Simulation summary

We ran the study of doping limits (r2SCAN, against HSE06's band edges) on ZnIn$_2$SnO$_6$ (space group R3) and found that its p-type doping limit above the valence-band top is 2.33 eV and its n-type doping limit below the conduction-band bottom is -0.77 eV. When Li3RbSb2Sc2Te2 (space group R3m, rhombohedral) is calculated with the study of doping limits (r2SCAN+rVV10, against HSE06's band edges), the p-type doping limit above the valence-band top is -0.17 eV and the n-type doping limit below the conduction-band bottom is 0.13 eV. We ran the study of doping limits (r2SCAN+rVV10, against HSE06's band edges) on SbAsI$_6$ (space group R3) and found that its p-type doping limit above the valence-band top is 0.38 eV, its n-type doping limit below the conduction-band bottom is 1.26 eV and its lower doping limit is 0.38 eV. When willemite-type Zn$_2$GeO$_4$ is calculated with the study of doping limits (r2SCAN, against HSE06's band edges), the p-type doping limit above the valence-band top is 1.38 eV and the n-type doping limit below the conduction-band bottom is -0.84 eV.